crystal	space group	system	theory	remark	result	lab value
1T-PdSe2	P-3m1	-	rVV10	-	lowest ω_opt(Γ) (< 0 if imaginary) 106.6 1/cm	-
monoclinic MoRe2S4SeTe	Cm, #8	-	vdW-DF	doubtful: the gap is so narrow that the bands may be crossed or inverted	computed band gap Eg 0.14 eV	-
tetragonal ZrCu4S4	I-42m, #121	-	HISS	-	computed band gap Eg 3.20 eV	-
hexagonal VS2	P63/mmc, #194	-	rVV10	-	volume 17.6 Å3/atom	-
trigonal Ge3C	P3m1, #156	-	HSE06	doubtful: it includes the strain energy of another functional's geometry	E_f 0.61 eV/atom	-
PbMg4SeTe4	I4/mmm	at 6 GPa	HISS+SOC	-	volume 24.3 Å3/atom	-
rhombohedral CdSiF6	R-3, #148	-	r2SCAN	-	CBM effective mass 0.60 m0	-
NiAs-type BaO	P63/mmc, #194	-	PBEsol	-	Voigt–Reuss–Hill shear modulus 30.09 GPa; E_VRH 79.81 GPa; C11 115.4 GPa; C12 67.42 GPa; C13 38.15 GPa	BaO (rock salt, Fm-3m): shear modulus = 36.7 GPa (280 K, adiabatic, Hill average of single-crystal constants, ultrasonic pulse)
tetragonal Al4Co3Pt	P4/mmm, #123	-	r2SCAN	-	N(E) within ~0.2 eV of EF 0.284 states/eV per atom	-
CsCl-type RuSi	Pm-3m	-	PBEsol	-	N(E) within ~0.2 eV of EF 0.112 states/eV per atom	-
orthorhombic ZrSc2N3	Immm, #71	-1.5% uniaxial strain along [010], other dimensions held	HSE06	-	computed band gap Eg 0.00 eV	-
rhombohedral TiLi2I6	R-3, #148	on the lattice of Li2HfI6	rev-vdW-DF2	-	computed lowest direct bandgap 0.909 eV	-
triclinic ordered BaAs0.25P2.75	P1, #1	-	r²SCAN+D4+SOC	-	volume 25.3 Å3/atom	-
AgCuBi	I4mm	-	HSE06	-	computed band gap Eg 0.00 eV	-
tetragonal RuYLa2Ba	P4/mmm, #123	-	TM	-	volume 35.6 Å3/atom	-
Y6InBiO2	Fm-3m	+0.5% uniaxial strain along [110]	PBEsol	-	computed band gap Eg 0.00 eV	-